Simulation summary

chalcopyrite ZnSiSb$_{2}$ by r2SCAN+rVV10 -> calculated band gap 0.8 eV